* non-crystalline InGaZnO$_4$, Zn atom (bonded to 5 O; to 6 O without the defect; 2.35 Å from the defect) at an O vacancy (charge +2; the missing O was bonded to 1 In, 2 Ga and 1 Zn; nearest metals In at 2.3 Å, Zn at 2.3 Å, Ga at 2.4 Å, Ga at 2.7 Å and Ga at 2.9 Å): HSE06 on r2SCAN geometries (remark: such values missed their lab check; a learned potential made the glass; includes a lasting rearrangement of the glass) quadrupole coupling C_Q of ⁶⁷Zn 15.6 MHz